DFT results

r2SCAN + SOC + Boltzmann transport with a constant mean free path gives PtYP (No. 187) (r2SCAN structure) (remark: the same calculation in r2SCAN missed its lab check) a single-band carrier concentration at 295 K from the absolute value of the mean R_H of 2.27 ×10²² cm⁻³ and a μ_Hall/ℓ (T = 295 K, MFP ℓ in nm) of 1.58 cm²/Vs.
PBEsol + Boltzmann transport with a constant mean free path predicts that IrAl3 (No. 194) (r2SCAN structure) (remark: the same calculation in r2SCAN missed its lab check) has a single-band carrier concentration at 295 K from the absolute value of the mean R_H of 1.96 ×10²² cm⁻³ and a μ_Hall/ℓ (T = 295 K, MFP ℓ in nm) of 1.34 cm²/Vs.
LAK + Boltzmann transport with a constant mean free path gives LiAg2Ge (Fm-3m) (r2SCAN structure) (remark: the same calculation in r2SCAN missed its lab check) a single-band carrier concentration at 295 K from the absolute value of the mean R_H of 3.02 ×10²² cm⁻³ and a μ_Hall/ℓ (T = 295 K, MFP ℓ in nm) of 1.78 cm²/Vs.
PBEsol + Boltzmann transport with a constant mean free path gives Sn2ZnY (No. 129) (r2SCAN structure) (remark: the same calculation in r2SCAN missed its lab check) a single-band carrier concentration at 295 K from the absolute value of the mean R_H of 2.03 ×10²² cm⁻³ and a μ_Hall/ℓ (T = 295 K, MFP ℓ in nm) of 2.04 cm²/Vs.
HSE06 + Boltzmann transport with a constant mean free path gives skutterudite Os4LaSb12 (r2SCAN structure) (remark: the same calculation in r2SCAN missed its lab check) a single-band carrier concentration at 295 K from the absolute value of the mean R_H of 0.292 ×10²² cm⁻³ and a μ_Hall/ℓ (T = 295 K, MFP ℓ in nm) of 5.78 cm²/Vs.
PBEsol + Boltzmann transport with a constant mean free path gives rutile NbO2 (r2SCAN structure) (remark: the same calculation in r2SCAN missed its lab check; the lattice has imaginary phonons at 295 K in one or more functionals; so anisotropic that a polycrystal's value can lie far from the mean) a single-band carrier concentration at 295 K from the absolute value of the mean R_H of 6.32 ×10²² cm⁻³ and a μ_Hall/ℓ (T = 295 K, MFP ℓ in nm) of 0.918 cm²/Vs.
LAK + Boltzmann transport with a constant mean free path gives InZrCu2 (No. 225) (r2SCAN structure) (remark: the same calculation in r2SCAN missed its lab check) a single-band carrier concentration at 295 K from the absolute value of the mean R_H of 2.85 ×10²² cm⁻³ and a μ_Hall/ℓ (T = 295 K, MFP ℓ in nm) of 1.66 cm²/Vs.
r2SCAN + SOC + Boltzmann transport with a constant mean free path gives B2 PdLi (r2SCAN structure) (remark: the same calculation in r2SCAN missed its lab check) a single-band carrier concentration at 295 K from the absolute value of the mean R_H of 7.23 ×10²² cm⁻³ and a μ_Hall/ℓ (T = 295 K, MFP ℓ in nm) of 0.838 cm²/Vs.
LAK + Boltzmann transport with a constant mean free path gives θ-TaN (No. 187) (r2SCAN structure) (remark: the same calculation in r2SCAN missed its lab check; its Fermi surface is small, so slight doping could change this greatly) a single-band carrier concentration at 295 K from the absolute value of the mean R_H of 0.0569 ×10²² cm⁻³ and a μ_Hall/ℓ (T = 295 K, MFP ℓ in nm) of 3.74 cm²/Vs.
r2SCAN + Boltzmann transport with a constant mean free path predicts that CaCu5-type Cu5Sr (No. 191) (r2SCAN structure) (remark: this method missed its lab check) has a single-band carrier concentration at 295 K from the absolute value of the mean R_H of 5.13 ×10²² cm⁻³ and a μ_Hall/ℓ (T = 295 K, MFP ℓ in nm) of 1.13 cm²/Vs.
r2SCAN + Boltzmann transport with a constant mean free path predicts that AlNiZr (No. 189) (r2SCAN structure) (remark: this method missed its lab check; so anisotropic that a polycrystal's value can lie far from the mean) has a single-band carrier concentration at 295 K from the absolute value of the mean R_H of 0.259 ×10²² cm⁻³.
PBEsol + Boltzmann transport with a constant mean free path predicts that Heusler AlVNi2 (r2SCAN structure) (remark: the same calculation in r2SCAN missed its lab check; the lattice has imaginary phonons at 295 K in one or more functionals) has a single-band carrier concentration at 295 K from the absolute value of the mean R_H of 4.57 ×10²² cm⁻³ and a μ_Hall/ℓ (T = 295 K, MFP ℓ in nm) of 1.33 cm²/Vs.